Calculated properties

r²SCAN+SOC + Boltzmann transport with a constant mean free path run on YCo2Si2 in I4/mmm, cell and coordinates from the r²SCAN meta-GGA (remark: the same calculation in r2SCAN missed its lab check; a component's sign depends on the scattering that is assumed) finished: ordinary low-field Hall coefficient RH for B ∥ a at 295 K (negative for electrons) = 3.41 ×10⁻¹⁰ m³/C, weak-field ordinary Hall constant at 295 K for a c-axis field (positive if hole-like) = -3.30 ×10⁻¹⁰ m³/C, low-field ordinary Hall constant at 295 K, averaged over field directions (positive if hole-like) = 1.17 ×10⁻¹⁰ m³/C
HSE06 + Boltzmann transport with a constant relaxation time run on Heusler Cu2HfAl in Fm-3m, r2SCAN structure (remark: the same calculation in r2SCAN missed its lab check on Hall coefficients for a constant mean free path) finished: weak-field ordinary Hall coefficient at 295 K = -2.07 ×10⁻¹⁰ m³/C
r²SCAN+SOC + Boltzmann transport with a constant mean free path run on HfCuSi2 in P4/nmm, r2SCAN structure (remark: the same calculation in r2SCAN missed its lab check) finished: ordinary low-field Hall coefficient RH for B ∥ a at 295 K (negative for electrons) = 6.24 ×10⁻¹⁰ m³/C, weak-field ordinary Hall constant at 295 K for a c-axis field (positive if hole-like) = 1.36 ×10⁻¹⁰ m³/C, low-field ordinary Hall constant at 295 K, averaged over field directions (positive if hole-like) = 4.62 ×10⁻¹⁰ m³/C
r²SCAN+SOC + Boltzmann transport with a constant mean free path run on fcc La, cell and coordinates from the r²SCAN meta-GGA (remark: the same calculation in r2SCAN missed its lab check; the structure isn't fully relaxed; the lattice has imaginary phonons at 295 K in one or more functionals) finished: weak-field ordinary Hall coefficient at 295 K = -0.061 ×10⁻¹⁰ m³/C
r²SCAN + Boltzmann transport with a constant relaxation time run on MgRh6As4 in P-6m2, r2SCAN structure (remark: this method missed its lab check on Hall coefficients for a constant mean free path) finished: ordinary low-field Hall coefficient RH for B ∥ a at 295 K (negative for electrons) = 0.680 ×10⁻¹⁰ m³/C, weak-field ordinary Hall constant at 295 K for a c-axis field (positive if hole-like) = 4.34 ×10⁻¹⁰ m³/C, low-field ordinary Hall constant at 295 K, averaged over field directions (positive if hole-like) = 1.90 ×10⁻¹⁰ m³/C
LAK + Boltzmann transport with a constant relaxation time run on Lu2Zn17 in R-3m, cell and coordinates from the r²SCAN meta-GGA (remark: the same calculation in r2SCAN missed its lab check on Hall coefficients for a constant mean free path; the mean Hall coefficient's sign depends on the scattering that is assumed) finished: ordinary low-field Hall coefficient RH for B ∥ a at 295 K (negative for electrons) = -0.423 ×10⁻¹⁰ m³/C, weak-field ordinary Hall constant at 295 K for a c-axis field (positive if hole-like) = -0.086 ×10⁻¹⁰ m³/C, low-field ordinary Hall constant at 295 K, averaged over field directions (positive if hole-like) = -0.311 ×10⁻¹⁰ m³/C
LAK + Boltzmann transport with a constant relaxation time run on A15 Mo3Pt in Pm-3n, cell and coordinates from the r²SCAN meta-GGA (remark: the same calculation in r2SCAN missed its lab check on Hall coefficients for a constant mean free path; the lattice has imaginary phonons at 295 K in one or more functionals) finished: weak-field ordinary Hall coefficient at 295 K = -1.63 ×10⁻¹⁰ m³/C
HSE06 + Boltzmann transport with a constant mean free path run on pyrite-type PtBi2 in Pa-3, cell and coordinates from the r²SCAN meta-GGA (remark: the same calculation in r2SCAN missed its lab check; without dispersion, so weakly bound layers or chains may lie too far apart; the mean Hall coefficient's sign depends on the scattering that is assumed) finished: weak-field ordinary Hall coefficient at 295 K = 6.05 ×10⁻¹⁰ m³/C
PBEsol + Boltzmann transport with a constant mean free path run on HfP2 in Pnma, r2SCAN structure, axes b < a < c (remark: the same calculation in r2SCAN missed its lab check; the mean Hall coefficient's sign depends on the scattering that is assumed; so anisotropic that a polycrystal's value can lie far from the mean) finished: ordinary low-field Hall coefficient RH for B ∥ a at 295 K (negative for electrons) = 29.8 ×10⁻¹⁰ m³/C, weak-field ordinary Hall coefficient at 295 K with the magnetic field along the b axis = -50.3 ×10⁻¹⁰ m³/C, weak-field ordinary Hall constant at 295 K for a c-axis field (positive if hole-like) = -4.99 ×10⁻¹⁰ m³/C, low-field ordinary Hall constant at 295 K, averaged over field directions (positive if hole-like) = -8.50 ×10⁻¹⁰ m³/C
r²SCAN+SOC + Boltzmann transport with a constant relaxation time run on LuNiP in P63/mmc, cell and coordinates from the r²SCAN meta-GGA (remark: the same calculation in r2SCAN missed its lab check on Hall coefficients for a constant mean free path) finished: ordinary low-field Hall coefficient RH for B ∥ a at 295 K (negative for electrons) = -1.56 ×10⁻¹⁰ m³/C, weak-field ordinary Hall constant at 295 K for a c-axis field (positive if hole-like) = 8.31 ×10⁻¹⁰ m³/C, low-field ordinary Hall constant at 295 K, averaged over field directions (positive if hole-like) = 1.73 ×10⁻¹⁰ m³/C
r²SCAN+SOC + Boltzmann transport with a constant mean free path run on LiAg2Al in Fm-3m, cell and coordinates from the r²SCAN meta-GGA (remark: the same calculation in r2SCAN missed its lab check) finished: weak-field ordinary Hall coefficient at 295 K = 0.592 ×10⁻¹⁰ m³/C
HSE06 + Boltzmann transport with a constant mean free path run on alpha-V3S, cell and coordinates from the r²SCAN meta-GGA (remark: the same calculation in r2SCAN missed its lab check) finished: ordinary low-field Hall coefficient RH for B ∥ a at 295 K (negative for electrons) = -4.72 ×10⁻¹⁰ m³/C, weak-field ordinary Hall constant at 295 K for a c-axis field (positive if hole-like) = 10.2 ×10⁻¹⁰ m³/C, low-field ordinary Hall constant at 295 K, averaged over field directions (positive if hole-like) = 0.255 ×10⁻¹⁰ m³/C
RPBE + Boltzmann transport with electron-phonon scattering run on Ru (remark: the same calculation in r2SCAN missed its lab check on Hall coefficients for a constant mean free path) finished: ordinary low-field Hall coefficient RH for B ∥ a at 295 K (negative for electrons) = 1.90 ×10⁻¹⁰ m³/C, weak-field ordinary Hall constant at 295 K for a c-axis field (positive if hole-like) = 1.96 ×10⁻¹⁰ m³/C, low-field ordinary Hall constant at 295 K, averaged over field directions (positive if hole-like) = 1.92 ×10⁻¹⁰ m³/C, μ_Hall (295 K, e-ph scattering only, from direction-averaged quantities) = 28 cm² V⁻¹ s⁻¹
r²SCAN + Boltzmann transport with a constant mean free path run on CuCo2S4 in Fd-3m, r2SCAN structure (remark: this method missed its lab check) finished: weak-field ordinary Hall coefficient at 295 K = 4.92 ×10⁻¹⁰ m³/C
PBEsol + Boltzmann transport with a constant mean free path run on ZrCu2Zn in Fm-3m, cell and coordinates from the r²SCAN meta-GGA (remark: the same calculation in r2SCAN missed its lab check) finished: weak-field ordinary Hall coefficient at 295 K = 3.38 ×10⁻¹⁰ m³/C
r²SCAN + Boltzmann transport with a constant relaxation time run on Zr2Sb in I4/mmm, cell and coordinates from the r²SCAN meta-GGA (remark: this method missed its lab check on Hall coefficients for a constant mean free path; so anisotropic that a polycrystal's value can lie far from the mean) finished: ordinary low-field Hall coefficient RH for B ∥ a at 295 K (negative for electrons) = 8.46 ×10⁻¹⁰ m³/C, weak-field ordinary Hall constant at 295 K for a c-axis field (positive if hole-like) = 0.474 ×10⁻¹⁰ m³/C, low-field ordinary Hall constant at 295 K, averaged over field directions (positive if hole-like) = 5.80 ×10⁻¹⁰ m³/C
r²SCAN + Boltzmann transport with a constant relaxation time run on ZrCu5 in F-43m, cell and coordinates from the r²SCAN meta-GGA (remark: this method missed its lab check on Hall coefficients for a constant mean free path; the mean Hall coefficient's sign depends on the scattering that is assumed) finished: weak-field ordinary Hall coefficient at 295 K = -0.575 ×10⁻¹⁰ m³/C
HSE06 + Boltzmann transport with a constant relaxation time run on Ta3Be2 in P4/mbm, cell and coordinates from the r²SCAN meta-GGA (remark: the same calculation in r2SCAN missed its lab check on Hall coefficients for a constant mean free path) finished: ordinary low-field Hall coefficient RH for B ∥ a at 295 K (negative for electrons) = 0.308 ×10⁻¹⁰ m³/C, weak-field ordinary Hall constant at 295 K for a c-axis field (positive if hole-like) = 1.85 ×10⁻¹⁰ m³/C, low-field ordinary Hall constant at 295 K, averaged over field directions (positive if hole-like) = 0.823 ×10⁻¹⁰ m³/C
PBEsol + Boltzmann transport with a constant mean free path run on NiRhP in P-62m, cell and coordinates from the r²SCAN meta-GGA (remark: the same calculation in r2SCAN missed its lab check; the mean Hall coefficient's sign depends on the scattering that is assumed) finished: ordinary low-field Hall coefficient RH for B ∥ a at 295 K (negative for electrons) = 4.24 ×10⁻¹⁰ m³/C, weak-field ordinary Hall constant at 295 K for a c-axis field (positive if hole-like) = 1.68 ×10⁻¹⁰ m³/C, low-field ordinary Hall constant at 295 K, averaged over field directions (positive if hole-like) = 3.39 ×10⁻¹⁰ m³/C
r²SCAN+SOC + Boltzmann transport with a constant relaxation time run on Pt5InAs in P4/mmm, r2SCAN structure (remark: the same calculation in r2SCAN missed its lab check on Hall coefficients for a constant mean free path; a component's sign depends on the scattering that is assumed) finished: ordinary low-field Hall coefficient RH for B ∥ a at 295 K (negative for electrons) = 14.2 ×10⁻¹⁰ m³/C, weak-field ordinary Hall constant at 295 K for a c-axis field (positive if hole-like) = 2.00 ×10⁻¹⁰ m³/C, low-field ordinary Hall constant at 295 K, averaged over field directions (positive if hole-like) = 10.2 ×10⁻¹⁰ m³/C
LAK + Boltzmann transport with a constant relaxation time run on Heusler LiAg2In, cell and coordinates from the r²SCAN meta-GGA (remark: the same calculation in r2SCAN missed its lab check on Hall coefficients for a constant mean free path) finished: weak-field ordinary Hall coefficient at 295 K = 0.591 ×10⁻¹⁰ m³/C
HSE06 + Boltzmann transport with a constant mean free path run on YRh2Si2 in I4/mmm, cell and coordinates from the r²SCAN meta-GGA (remark: the same calculation in r2SCAN missed its lab check) finished: ordinary low-field Hall coefficient RH for B ∥ a at 295 K (negative for electrons) = 4.33 ×10⁻¹⁰ m³/C, weak-field ordinary Hall constant at 295 K for a c-axis field (positive if hole-like) = 1.74 ×10⁻¹⁰ m³/C, low-field ordinary Hall constant at 295 K, averaged over field directions (positive if hole-like) = 3.46 ×10⁻¹⁰ m³/C
r²SCAN + Boltzmann transport with a constant relaxation time run on CrB-type NbB, r2SCAN-relaxed structure, c < a < b (remark: this method missed its lab check on Hall coefficients for a constant mean free path) finished: ordinary low-field Hall coefficient RH for B ∥ a at 295 K (negative for electrons) = -4.76 ×10⁻¹⁰ m³/C, weak-field ordinary Hall coefficient at 295 K with the magnetic field along the b axis = -4.21 ×10⁻¹⁰ m³/C, weak-field ordinary Hall constant at 295 K for a c-axis field (positive if hole-like) = -8.71 ×10⁻¹⁰ m³/C, low-field ordinary Hall constant at 295 K, averaged over field directions (positive if hole-like) = -5.89 ×10⁻¹⁰ m³/C
r²SCAN+SOC + Boltzmann transport with a constant mean free path run on B20 AuBe, cell and coordinates from the r²SCAN meta-GGA (remark: the same calculation in r2SCAN missed its lab check; the mean Hall coefficient's sign depends on the scattering that is assumed) finished: weak-field ordinary Hall coefficient at 295 K = 4.25 ×10⁻¹⁰ m³/C
PBEsol + Boltzmann transport with a constant mean free path run on SrCd2Ga2 in I4/mmm, cell and coordinates from the r²SCAN meta-GGA (remark: the same calculation in r2SCAN missed its lab check) finished: ordinary low-field Hall coefficient RH for B ∥ a at 295 K (negative for electrons) = 2.17 ×10⁻¹⁰ m³/C, weak-field ordinary Hall constant at 295 K for a c-axis field (positive if hole-like) = 0.875 ×10⁻¹⁰ m³/C, low-field ordinary Hall constant at 295 K, averaged over field directions (positive if hole-like) = 1.74 ×10⁻¹⁰ m³/C
r²SCAN+SOC + Boltzmann transport with a constant relaxation time run on TaNi2TeSe in Pnma, r2SCAN-optimized geometry with lattice parameters b < a < c (remark: the same calculation in r2SCAN missed its lab check on Hall coefficients for a constant mean free path; without dispersion, so weakly bound layers or chains may lie too far apart; a component's sign depends on the scattering that is assumed; so anisotropic that a polycrystal's value can lie far from the mean; numerically unsure, as it hardly conducts in one direction) finished: ordinary low-field Hall coefficient RH for B ∥ a at 295 K (negative for electrons) = -5.88 ×10⁻¹⁰ m³/C, weak-field ordinary Hall coefficient at 295 K with the magnetic field along the b axis = -1.99 ×10⁻¹⁰ m³/C, weak-field ordinary Hall constant at 295 K for a c-axis field (positive if hole-like) = 6.40 ×10⁻¹⁰ m³/C, low-field ordinary Hall constant at 295 K, averaged over field directions (positive if hole-like) = -0.488 ×10⁻¹⁰ m³/C
LAK + Boltzmann transport with a constant mean free path run on Mg2Ir5SiB2 in P4/mbm, cell and coordinates from the r²SCAN meta-GGA (remark: the same calculation in r2SCAN missed its lab check; the mean Hall coefficient's sign depends on the scattering that is assumed; so anisotropic that a polycrystal's value can lie far from the mean) finished: ordinary low-field Hall coefficient RH for B ∥ a at 295 K (negative for electrons) = 4.14 ×10⁻¹⁰ m³/C, weak-field ordinary Hall constant at 295 K for a c-axis field (positive if hole-like) = -9.88 ×10⁻¹⁰ m³/C, low-field ordinary Hall constant at 295 K, averaged over field directions (positive if hole-like) = -0.533 ×10⁻¹⁰ m³/C
r²SCAN+SOC + Boltzmann transport with a constant mean free path run on LaRuGe in P4/nmm, cell and coordinates from the r²SCAN meta-GGA (remark: the same calculation in r2SCAN missed its lab check; a component's sign depends on the scattering that is assumed) finished: ordinary low-field Hall coefficient RH for B ∥ a at 295 K (negative for electrons) = 0.669 ×10⁻¹⁰ m³/C, weak-field ordinary Hall constant at 295 K for a c-axis field (positive if hole-like) = 3.69 ×10⁻¹⁰ m³/C, low-field ordinary Hall constant at 295 K, averaged over field directions (positive if hole-like) = 1.68 ×10⁻¹⁰ m³/C
LAK + Boltzmann transport with a constant mean free path run on HgIn in R-3m, r2SCAN structure (remark: the same calculation in r2SCAN missed its lab check) finished: ordinary low-field Hall coefficient RH for B ∥ a at 295 K (negative for electrons) = -0.406 ×10⁻¹⁰ m³/C, weak-field ordinary Hall constant at 295 K for a c-axis field (positive if hole-like) = -0.456 ×10⁻¹⁰ m³/C, low-field ordinary Hall constant at 295 K, averaged over field directions (positive if hole-like) = -0.422 ×10⁻¹⁰ m³/C
r²SCAN+SOC + Boltzmann transport with a constant mean free path run on Sc3RhC4 in C2/m, r2SCAN structure, axes c < a < b (remark: the same calculation in r2SCAN missed its lab check; so anisotropic that a polycrystal's value can lie far from the mean) finished: low-field ordinary Hall constant at 295 K, averaged over field directions (positive if hole-like) = 13.0 ×10⁻¹⁰ m³/C
LAK + Boltzmann transport with a constant relaxation time run on SrHg in Pm-3m, r2SCAN structure (remark: the same calculation in r2SCAN missed its lab check on Hall coefficients for a constant mean free path) finished: weak-field ordinary Hall coefficient at 295 K = 0.005 ×10⁻¹⁰ m³/C
LAK + Boltzmann transport with a constant mean free path run on NiPdSi in P-62m, cell and coordinates from the r²SCAN meta-GGA (remark: the same calculation in r2SCAN missed its lab check; the mean Hall coefficient's sign depends on the scattering that is assumed) finished: ordinary low-field Hall coefficient RH for B ∥ a at 295 K (negative for electrons) = 8.10 ×10⁻¹⁰ m³/C, weak-field ordinary Hall constant at 295 K for a c-axis field (positive if hole-like) = -7.30 ×10⁻¹⁰ m³/C, low-field ordinary Hall constant at 295 K, averaged over field directions (positive if hole-like) = 2.97 ×10⁻¹⁰ m³/C